First-principles data

formula & case & method & remark & result \\
\hline
O vacancy near the amorphous SiO2/amorphous InGaZnO4 interface & 0.8 Å from interface 1 on the amorphous InGaZnO4 side & TASK & one site in one model; one charge is only metastable; the glass itself may hold the carrier; includes a wider rearrangement of the stack; an unsure charge correction; a lower structure may be missing; the same calculation in HSE06 missed its lab check & E(+2/+1) − EV, with EV of amorphous InGaZnO4 2.90 eV \\
near-interfacial V_O defect with one N atom added, a-Al2O3 on a-InGaZnO4 & 1.6 Å from interface 2 on the amorphous InGaZnO4 side & TASK & one site in one model; includes a wider rearrangement of the stack; an unsure charge correction; the same calculation in HSE06 missed its lab check & E(+5/+4) − EV, with EV of amorphous InGaZnO4 1.24 eV; E(+4/-1) − EV, with EV of amorphous InGaZnO4 1.11 eV \\